| compound | space group | system | method | remark | result | expt. |
|---|---|---|---|---|---|---|
| trigonal Al2PAs | P3m1, no. 156 | neutral point defect As_i, 36 atoms per supercell | PBE+rVV10L | - | calculated largest energy gap near the Fermi level 0.974 eV; calculated HOMO-LUMO energy gap ΔEHL 0.000 eV | - |
| rutile (titania) | - | (001)-oriented surface, 5.9 Å thick | hybrid DFT (HSE06) | - | calculated lowest direct band-gap energy E_dir 4.301 eV | bulk TiO2 (rutile, P42/mnm): smallest direct gap 3.2 eV |
| orthorhombic Cr2MoO9 | Cmmm, no. 65 | - | TPSS | doubtful | D(E) averaged from about 0.4 eV below to about 0.4 eV above EF 0.343 states/eV per atom | - |
| trigonal Cd2ZnSTe2 (11-20) | P3m1, no. 156 | 8.6 Å thick | DFT (r2SCAN) | doubtful: it includes the strain energy of another functional's geometry | E_surf 0.27 J/m² | - |
| tetragonal Si2CGe | P-4m2, no. 115 | - | TPSS | - | D(E) averaged from about 0.4 eV below to about 0.4 eV above EF 0.104 states/eV per atom | - |
| monoclinic In3GaSb4 (010) | Cm, no. 8 | 11.6 Å thick | DFT-LDA | doubtful: it includes the strain energy of another functional's geometry | E_surf 0.51 J/m² | - |
| tetragonal Pb2SnSe2Te (110) | I4/mmm, no. 139 | 9.2 Å thick | DFT (r2SCAN) | doubtful: it includes the strain energy of another functional's geometry | E_surf 0.26 J/m² | - |
| HfMoN2 | P-6m2 | neutral N vacancy, 36-atom cell, from the pure elements | DFT (PBEsol) | doubtful | defect formation energy 0.83 eV | - |